Calculated properties

| formula | system | theory | remark | result |
|---|---|---|---|---|
| hydrogen-passivated silicon (110) surface outside the reaction site | reaction I* + H* → HI(g) (recombinative desorption) at two top atoms that face each other across a trough (Si-I and Ge-H), 1.25 nm² simulation cell | rev-vdW-DF2//r²SCAN+rVV10 | not checked against measurements | energy of reaction to the separated products 2.79 eV |
| organosilicate glass (SiCOH) with CH3/Si = 1 (Si<sub>22</sub>C<sub>22</sub>O<sub>33</sub>H<sub>66</sub> model) | reaction Si-CH3 + HBr → Si-Br + CH4 of one molecule with one Si-CH3 bond, one site picked for a low-lying TS, d(Si–C) = 1.84 Å, attacked Si bound to 3 O + 1 C, leaving C to 3 H + 1 Si, ∠Si–C–X = 111°, 111°, 112° | r²SCAN on r²SCAN+rVV10 geometries | the same calculation in r2SCAN+rVV10 missed its lab check on reaction energies; the glass is a bond-switching model | energy of reaction (referenced to the free gas and pristine glass, with the byproduct desorbed to the gas phase, negative when favorable) -0.94 eV |
| the reaction CH3OH* → CH3O* + H* on Mo(110) precovered with 3.6 PF3 per nm² | 1.12 nm² cell | RPBE//rev-vdW-DF2 | not checked against measurements | ΔE<sub>rxn</sub> (species adsorbed separately) -1.23 eV |
| *CH<sub>3</sub>CH<sub>2</sub>I → *CH<sub>2</sub>CH<sub>2</sub>I + *H on PF<sub>3</sub>*-precovered Ir(111), 2.9 PF<sub>3</sub>* nm⁻² | periodic surface cell of 1.03 square nanometres | r²SCAN+rVV10//rev-vdW-DF2 | not checked against measurements | ΔE<sub>rxn</sub> (species adsorbed separately) -0.09 eV |
| otherwise bare Ge(001)-(2×1) | reaction Ga(CH3)2* → GaCH3* + CH3* (decomposition of an adsorbed fragment; the group's CH3 moves to a surface Ge atom that is three or more bonds from its site, and its Ga atom bonds to a surface Ge atom that is bonded to its site) at neighbouring atoms of two dimers in one row (Ge-Ga(CH3)2 and Ge-CH3), 2.56 nm² simulation cell | RPBE//r²SCAN+rVV10 | not checked against measurements; the surface rearranged as it relaxed | reaction energy, E(products) − E(reactants) -0.21 eV; best-site reaction energy to the product, among the sites sampled -0.54 eV |
| Ta(CH<sub>3</sub>)(NH<sub>2</sub>)Cl<sub>2</sub>* dissociation into Ta(CH<sub>3</sub>)Cl<sub>2</sub>* + NH<sub>2</sub>* on the nitrogen-terminated (10-11) surface of ε-TaN | - | rev-vdW-DF2 | this method puts whole depositions too far uphill | ΔE<sub>rxn</sub> (species adsorbed separately) -0.51 eV |
| reaction CHCCHC* → 2 CHC* on Ni/Si-terminated NiSi(010) (axes b < a < c) | - | RPBE//rev-vdW-DF2 | not checked against measurements; the surface itself rearranges | ΔE<sub>rxn</sub> (species adsorbed separately) 0.39 eV |
| the reaction CH3C(CH2)NCHCHNC(CH3)CH3* → CH3C(CH3)NCHCHN* + CH3CCH2* on Al-terminated NiAl(100) | - | RPBE//rev-vdW-DF2 | not checked against measurements | ΔE<sub>rxn</sub> (species adsorbed separately) -0.25 eV |
| SiH<sub>3</sub>Cl* → SiH<sub>2</sub>Cl* + H* on Si-terminated Mo<sub>3</sub>Si(110) with 8.9 Si/nm² preadsorbed | periodic surface cell of 1.35 square nanometres | r²SCAN+rVV10//rev-vdW-DF2 | not checked against measurements | ΔE<sub>rxn</sub> (species adsorbed separately) -1.09 eV |
| the reaction CCHCHCHCC* → CCCHCHCC* + H* on Rh(100) | - | RPBE//rev-vdW-DF2 | not checked against measurements | ΔE<sub>rxn</sub> (species adsorbed separately) 0.14 eV |
| bare monoclinic WO3(001) | etch step HF(g) → F (on 1 W) + H (on 1 O) (HF splitting its H-F bond, starting over W and O), 1.08 nm² cell | ωB97M-V//r²SCAN+rVV10 | not checked against measurements; the product is barely a minimum | energy of the product relative to the separated reactants -0.60 eV |
| the reaction SiHCl3* → SiCl3* + H* on Ru/Si-terminated CsCl-type RuSi(110) precovered with 14.4 Si per nm² | 0.97 nm² cell | rev-vdW-DF2 | not checked against measurements; the surface itself rearranges | ΔE<sub>rxn</sub> (species adsorbed separately) -0.53 eV |